Calculated properties

At the DD-PBE0 on HSE06 geometries level, the P_Si–Y_Zr pair in ZrSiO₄ in I4₁/amd, No. 141 (charge +1, spin 1/2, about Cs symmetry, nucleus: O with 1 Si at 1.60 Å and 2 Zr at 2.15 to 2.30 Å, 2.67 Å from the atom with the most spin, mean of 2 alike) (remark: the sign means little, as η is near 1) shows a nuclear quadrupole coupling constant of ¹⁷O of -2.40 MHz.
At the hybrid DFT (HSE06) level, an O vacancy near the interface of SiO2 on Si0.75Ge0.25(110) strained to Si (4.3 Å into the amorphous SiO2 from interface 1, at a site bonded to 2 Si) (remark: one site in one model) shows a net magnetic moment (spin only) in charge state 0 of 0.00 μB and a shortest Si···Si separation across the vacancy, charge state 0 of 2.42 Å.
According to DD-PBE0 on HSE06 geometries, Ga on Zr's site next to Ge on Zr's site in monoclinic ZrO2 in P21/c (charge 0, spin 1/2, about C1 symmetry, nucleus: Ga with 4 O at 1.89 to 1.94 Å, part of the defect, 2.46 Å from the atom with the most spin) (remark: a lower, rearranged state exists) has a ⁶⁹Ga quadrupolar coupling constant C_Q of 32.3 MHz and a Voronoi spin population of the atom of -0.009 electrons.
At the ωB97M-V//ωB97X-D3(BJ) level, the gas-phase ligand exchange Rh(C2H4)2(acac) + SiH3N(CH3)2 → Rh(N(CH3)2)(C2H4)2 + SiH3OC(CH3)(CHC(CH3)(O)) (acac: acetylacetonate) (remark: not checked against measurements) shows a relative enthalpy ΔH of the singlet TS in step 1 of 2 at 298 K (separated reactants as zero) of 48.1 kJ mol⁻¹.
At the PBEsol + Landauer transport level, the Mg-decorated (213̄1) twin boundary of hcp-Ru (substitutional (Ru replaced), solute loading 1.07 atoms per nm²) (remark: the same calculation in r2SCAN missed its lab check on pure metals' clean boundaries; may not be converged) shows an additional specific resistance due to the solute of 0.063 fΩ m², a Sharvin-corrected specific resistance of 0.830 fΩ m², a ⟨R⟩, average electron reflection probability of 55.6 % and a Landauer conductance per unit cross-sectional area of 0.6702 ×10¹⁵ S/m².
At the HSE06-D3(BJ)//r2SCAN+rVV10 level, the ligand transfer F* + SiCl4 → Cl* + SiFCl3, which hands Cl to a top Ga atom (originally bonded to 5 F) on non-crystalline GaF₃ (surface unit cell of 1.39 nm²) (remark: r2SCAN+rVV10 missed its lab check on barriers; one site of one small amorphous model) shows an activation barrier relative to the adsorbed state of 0.53 eV, a transition state energy with respect to the separated reactants of -0.05 eV, an energy barrier of the back reaction from the adsorbed products of 1.31 eV and an effective activation energy E_a,eff (largest uphill climb from any state to a later one, desorption included) of 0.53 eV.
According to DFT (r2SCAN), 3C-SiC (F-43m) with Tl on 6.25% of the C sites (3.0×10²¹ cm⁻³) (periodic array of neutral dopants, at the undoped r2SCAN lattice, no spin-orbit coupling) (remark: not checked against measurements; the valence band edge is ill-defined) has a computed band centre of the majority-spin Tl p impurity band in the band gap above the VBM of 1.42 eV, a computed E_min − E_VBM of the majority-spin Tl p in-gap band of 0.91 eV, a computed upper edge of the majority-spin thallium p level in the band gap above the valence-band maximum of 1.89 eV, an occupation of the in-gap majority-spin Tl p state of 88 % and a share on Tl of the majority-spin Tl p level in the gap of 31 %.
At the rev-vdW-DF2 level, Al(CH3)3 adsorbed on Al-terminated RuAl(100) precovered with 1.9 chd per nm² (1.61 nm² cell, chd: 1,3-cyclohexadiene) shows a q_Bader(ads) of -0.32 e, an adsorption-induced work function change of -0.01 eV and a top harmonic vibrational frequency of the adsorbed species of 2995 cm⁻¹.
According to HSE06 ΔSCF on r2SCAN geometries, an O atom (neighbours Ga at 1.85 Å (which has 4 O), Zn at 1.93 Å (4 O), Zn at 1.96 Å (4 O); 3.1 Å from the defect) at an O vacancy (charge 0; the missing O was bonded to 4 Zn; nearest metals Zn at 1.6 Å, Zn at 1.7 Å, Zn at 1.9 Å, Zn at 2.4 Å and Zn at 3.1 Å) in amorphous Ga-Zn-O with Ga:Zn = 1:5 (remark: not checked against measurements; a learned potential made the glass) has an E_B(O 1s) − ⟨E_B(O 1s, defect-free film)⟩ of -0.16 eV.
At the r2SCAN with semicore states level, an O atom (bonded to 1 In, 1 Ga and 1 Zn at 1.88 to 2.05 Å) in a-InGaZnO₄ (cooling rate 3 K/ps) (pristine, quenched model 6) (remark: such values missed their lab check; a learned potential made the glass) shows a ¹⁷O NMR quadrupolar coupling parameter C_Q of 5.93 MHz.
According to r2SCAN+rVV10, the reaction SiH2Cl2(g) → SiH2Cl* + Cl* (dissociative adsorption; SiH2Cl goes to the Ga atom and Cl to the N atom) at two top atoms that face each other across a trough (bare Ga and bare N) on clean (101̄0) face of GaN (surface cell area 1.32 nm²) (remark: not checked against measurements) has an adsorption energy of the reactant before it reacts (negative values mean binding) of -0.75 eV and a reaction energy ΔE, separated reactants → product of 1.06 eV.
According to r2SCAN-D4/SMD//B3LYP-D4, the aqueous cleavage of the Si-Si bond of SiH-Si at a corner of a ten-atom cage cut from silicon and capped with H, as on a (111) face (a cluster model of silicon) by water (helped by H3PO4) (3 additional explicit water molecules, 1 M etchant, associative pathway, not the lowest path found) (remark: this method missed its lab check) has a ΔG‡ at 25 °C (maximum rise in G from the reactants or any prior minimum) of 161.8 kJ mol⁻¹.
At the ωB97X-D3(BJ) level, the reactant complex of the gas-phase protolysis WHCp2F + HF → WCp2F2 + H2 (singlet) shows an entropy relative to the separated reactants at 298 K and 1 bar of -123.0 J/(mol K), a F–H distance for the extra bond between the two reactants of 1.49 Å, a Mayer bond order (MBO) of the additional F–H bond linking the reactants of 0.16 and a sum of Hirshfeld charges on the atoms of the first reactant of 0.17 e.
At the DFT (r2SCAN) level, an O vacancy holding one H (charge -1; with two electrons trapped on metals) in a-In–Ga–Zn–O with cation ratio In:Ga:Zn = 2:3:1 (remark: not checked against measurements; a learned potential made the glass; with the core hole its sign may differ; some sites may ionize in a larger cell; some sites aren't minima in HSE06; some sites include a lasting rearrangement of the glass; most sites are probably less stable than at charge +1) shows a 1σ of ΔE_B(O 1s, initial state) over 30 sites, each averaged over O within 4 Å of the defect, referenced to those atoms without the defect of 0.10 eV.
According to r2SCAN+rVV10 on rev-vdW-DF2 geometries, an ordered monolayer of the amine C10H6F17N (R-NH2 → RNH2*, R = 1H,1H,2H,2H-perfluorodecyl) on bare MgO(100) (3.79 molecules per nm², 2 per cell) (remark: this kind of calculation missed its lab check; such changes were mostly too negative) has a work function shift relative to the uncoated surface, from the vacuum potential step in the absence of band bending of -0.41 eV.
According to optB88-vdW//rev-vdW-DF2, the reaction CH3CH2I* → CH2CH2I* + H* on Rh(111) precovered with 1.9 (Cp) per nm² (1.57 nm² cell) (remark: the same calculation in rev-vdW-DF2 missed its lab check on clean surfaces' barriers; any barrier to entering the layer is left out; only an estimate, as no saddle converged; further bonds break past the saddle) has an E_a,app (from the gas-phase reactant) of -0.27 eV.
According to DFT (r2SCAN), the Si_Y–Hᵢ pair in cubic Y₂O₃ (charge 0, on the Y site with 6 O at 2.28 Å, atom: O with 3 Y at 2.12 to 2.20 Å, 2.5 Å from the defect) has a ground-state Bader charge of O of -1.41 e and a change in O Bader charge relative to the perfect crystal of 0.06 e.
According to PBEsol on HSE06 geometries, C on O's site with added H (charge +5; 0.7 Å into the amorphous In3GaZn2O8 from the interface; nearest its centre are O at 1.6 Å, C at 1.6 Å and H at 1.6 Å) in a stack of amorphous Al₂O₃ on an amorphous In₃GaZn₂O₈ substrate (remark: atoms' shifts narrowly missed their lab check; one small model of the interface; includes a wider rearrangement of the stack; an unsure alignment; atoms move off their sites) has an initial-state O 1s BE shift due to the defect for the atom with the higher of 2 distinct values 2.8 Å from its center of 2.25 eV, a defect-induced initial-state Al 2p core-level shift for one atom 2.9 Å from the defect center of 0.24 eV, a defect-induced initial-state O 1s core-level shift for one atom 3.1 Å from the defect center of 0.30 eV, a defect-induced initial-state Al 2p core-level shift for one atom 3.1 Å from the defect center of 0.63 eV, a defect-induced initial-state Al 2p core-level shift for one atom 3.6 Å from the defect center of -0.03 eV and a defect-induced initial-state In 3d core-level shift for one atom 3.7 Å from the defect center of 0.63 eV.
At the r2SCAN ΔSCF level, the Al_C–Be_C pair in diamond (C) (charge -1, atom: C with 3 C at 1.51 to 1.52 Å and 1 Al at 1.86 Å, 1.9 Å from the defect) (remark: such values missed their lab check; one k-point can split like atoms by about 0.3 eV) shows a C 1s core-level shift relative to the perfect crystal of -3.12 eV, an initial-state component of the carbon 1s XPS chemical shift, referenced to the defect-free host of -3.20 eV and a final-state relaxation contribution to the C 1s BE shift from the perfect-lattice value of 0.08 eV.
According to DFT (r2SCAN), an In atom (bonded to 6 O; 3.38 Å from the defect) at interstitial H (charge -1; as a hydroxyl; nearest metals In at 2.7 Å, In at 2.8 Å, Zn at 2.9 Å, In at 3.2 Å and In at 3.3 Å) in a-In–Ga–Zn–O with cation ratio In:Ga:Zn = 10:1:1 (remark: not checked against measurements; a learned potential made the glass; it may ionize in a larger cell; metals trap two of the electrons, and in HSE06 such forms are almost never as stable as charge +1; without the cell's charged background, about 0.2 eV higher per unit of positive charge; with the core hole its sign may differ) has an initial-state In 1s core-level binding energy shift relative to the In average in the defect-free film of -0.25 eV and an initial-state contribution to the In 1s binding energy shift, referenced to the same atom with no defect present of -0.01 eV.
According to harmonic transition-state theory on optB88-vdW//rev-vdW-DF2, the elementary step Mo(NH₂)(CO)₄* → Mo(NH)(CO)₄* + H* on β-Mo₂N(001) (Mo/N termination) (remark: the same calculation in rev-vdW-DF2 missed its lab check on barriers; the barrier may be far too high, as the path may not begin at the reactant's lowest pose) has a base-10 logarithm of the per-site reverse rate constant in s⁻¹ at 300 °C and unit coverages of 2.3.
According to LC-ωPBE-D3(BJ)/SMD//B3LYP-D4, rupture of the Si-O bond between SiF₃ and OAl(OH)₃ in the monoanionic Al silicate cluster by HF in water (extra explicit waters: 3, etchant: 1 M, mechanism: associative) (remark: this method missed its lab check; the change with temperature is unreliable; the metal has fewer neighbors than in many solids, so may react far more easily than its film; the metal may hold too few waters; forms with a further bridge, which can be much lower, were left out) has a base-10 logarithm of the per-bond Eyring rate in s⁻¹ at 80 °C and an etchant concentration of 1 mol L⁻¹ of 7.5.
At the RPBE on r2SCAN geometries level, vacancy-assisted Ca migration in CuAl₂ in I4/mcm, No. 140 (at an Al lattice site with a paired Al vacancy, rich limits bounded by the pure elements or by spontaneously forming vacancies, no competing compounds included) (remark: the same calculation in r2SCAN missed its lab check; an upper bound; diffusion in real samples may be far faster) shows an activation energy of diffusion with equilibrium vacancies, Cu-rich of 1.51 eV and an activation energy of diffusion with equilibrium vacancies, Al-rich of 1.74 eV.
At the HISS level, the hydrogen interstitial (H_i) in the vicinity of the bixbyite In₂O₃(001)–amorphous Al₂O₃ interface (4.9 Å into the amorphous Al2O3 from interface 2, bonded to 1 O at charge +1, bonded to 2 Al at charge -1, Fermi level at the VBM of bixbyite In2O3, against H2 molecules) (remark: one site in one model; its depth differs with its charge; not checked against measurements) shows a formation energy of the defect with charge q = -1 of 5.37 eV.
According to DFT (PBEsol), a single Co atom adsorbed at the B step edge (triangular microfacet) of Zr(0001) (remark: the same calculation in r2SCAN+rVV10 missed its lab check on barriers; a lower route may have been missed; relaxed in another spin state, of nearly the same energy; functionals disagree on its spin) has an exchange barrier for interlayer transport down the step, measured from the upper-edge site of 0.275 eV.
At the DFT (r2SCAN) level, AlP (F-43m) at a substitutional Se doping level of 7.6×10²⁰ cm⁻³ (P-site dopant fraction x = 3.12%) (periodic dopants in charge state q = 0, undoped lattice parameters from r2SCAN, w/o SOC) (remark: not checked against measurements) shows a Fermi level relative to the conduction band minimum of 0.333 eV.
At the r2SCAN ΔSCF on r2SCAN+rVV10 geometries level, a surface N atom (bonded to H and 2 Si, and to Al of the adsorbate; 0.8 Å below the adsorbate-free surface's top heavy atom) beside intact adsorbed AlCl3 on amorphous Si₃N₄ with surface densities of 4.3 F per nm² and 4.3 NH per nm² (areal coverage of 0.86 per square nanometer) (remark: its lab check passed, but had no case like this; one small patch, and a learned potential made the glass; the surface is metastable, as it has a lower form) shows a binding energy E_b of the nitrogen 1s level with respect to the vacuum level of the surface without adsorbates (calibrated to one measured line) of 403.95 eV, a ΔBE(N 1s) vs. the substrate peak of 1.13 eV, a N 1s initial-state shift vs. the substrate line of 0.87 eV and a final-state component of the N 1s CLS (referenced to the substrate line) of 0.26 eV.
At the r2SCAN on HSE06 geometries level, the Ti_Hf–Zr_Hf pair in ferroelectric orthorhombic HfO₂ (charge -2, spin 1, about C1 symmetry, nucleus: O with 1 Zr at 2.04 Å and 2 Hf at 2.10 to 2.14 Å, 3.56 Å from the atom with the most spin) (remark: the electron may be partly the host's own; in a test radical the isotropic part was over 25% off the all-electron value) shows an isotropic ¹⁷O hyperfine constant A_iso of -3.43 MHz and an anisotropic part b of the ¹⁷O hyperfine interaction (A∥ = a_iso + 2b) of -0.74 MHz.
According to hybrid DFT (HSE06), F on Se's site in free-standing monolayer WSe2 (2H) under 2% biaxial compression (remark: a lower bound, as the guest's own compounds aren't counted; not checked against measurements) has a formation energy in charge state 0, W-rich conditions, with F in equilibrium with F₂ gas of -1.26 eV and a formation energy in charge state 0, Se-rich conditions, with F in equilibrium with F₂ gas of -0.31 eV.
At the r2SCAN+rVV10 level, the etch step *Zn + *OH + HF(g) + HF(g) → *Zn-F + HF(g) + H2O(g) (HF turning OH into H2O, with a second HF as the proton's relay) on hydroxylated wurtzite ZnO(10-10), with 3.0 terminal OH, 3.0 bridging OH and 3.0 H2O per nm² (1.34 nm² supercell) (remark: the saddle covers only a later part of the step) shows a zero-point correction to the activation barrier (from the start of the path) of -0.01 eV and a ZPE(TS) − ZPE(separated reactants) of 0.18 eV.
According to HSE06 on r2SCAN geometries, an O atom (bonded to 2 In and 1 Ga; to 2 In and 2 Ga without the defect; 3.49 Å from the defect) at an O vacancy (charge +2; the missing O was bonded to 1 In and 2 Ga; nearest metals Ga at 2.1 Å, In at 2.2 Å, Ga at 2.6 Å, Ga at 2.8 Å and In at 3.6 Å) in amorphous In-Ga oxide (In:Ga = 2:1) (remark: such values missed their lab check; a learned potential made the glass; includes a lasting rearrangement of the glass) has a ¹⁷O NMR quadrupolar coupling parameter C_Q of 5.61 MHz.
At the DFT (PBEsol) level, the band of the Si-O stretch of O bonded to Mg and Si (the lower in wavenumber of 2 such; one mode per cell) at the reacting site before the step Mg-O-H* + Hf(NMe2)4 → Mg-O-Hf(NMe2)3* + HNMe2 (earlier: MgCp2 binds at O-H and loses Cp as CpH, then H2O replaces the grafted group's Cp with OH, releasing CpH) on α-cristobalite SiO2(101) with 4.9 single silanols per nm² (1.6 nm² cell) (remark: other bonds also changed, which the equation doesn't show) shows a mean length of the bonds involved in the stretch of 1.591 Å.